Calculated properties

Within optB88-vdW//rev-vdW-DF2, the elementary step (CH3)2NNH2* ⟶ CH3N(CH2)NH2* + H* on an Ir(111) surface precovered with hexafluoroacetylacetonate at 1.9 nm⁻² (1.61 nm² cell, hfac: hexafluoroacetylacetonate) (remark: the same calculation in rev-vdW-DF2 missed its lab check on clean surfaces' barriers; the clean surface's cell may differ in width) is found to have a change in apparent activation energy relative to the clean surface, both measured from the gas phase of -0.37 eV. Within optB88-vdW//rev-vdW-DF2, the reaction Mo(C6H6)(CO)3* → Mo(C6H6)(CO)2* + CO* on Mo(110) precovered with 1.7 C6H6 per nm² (1.75 nm² cell) (remark: the same calculation in rev-vdW-DF2 missed its lab check on clean surfaces' barriers; the barrier may be too high, as the path starts above the reactants' lowest state; the clean surface's value is doubtful) is found to have a change in apparent activation energy relative to the clean surface, both measured from the gas phase of 0.07 eV. the reaction Ru(dmbd)(CO)3* → Ru(CH3C(CH)C(CH2)CH3)(CO)3* + H* on Ru(10-15) precovered with 5.9 CO per nm² (1.69 nm² cell, dmbd: 2,3-dimethylbutadiene) was studied in optB88-vdW//rev-vdW-DF2 (remark: the same calculation in rev-vdW-DF2 missed its lab check on clean surfaces' barriers; the clean surface was searched harder than the layer), where its change in apparent activation energy relative to the clean surface, both measured from the gas phase equals 0.52 eV. Within optB88-vdW//rev-vdW-DF2, the reaction AlH3(N(CH3)3)* → AlH2(N(CH3)3)* + H* on Rh(111) precovered with 1.3 hfac per nm² (1.57 nm² cell, hfac: hexafluoroacetylacetonate) (remark: the same calculation in rev-vdW-DF2 missed its lab check on clean surfaces' barriers; the clean surface's value is doubtful; the clean surface's cell may differ in width) is found to have a change in apparent activation energy relative to the clean surface, both measured from the gas phase of -0.71 eV.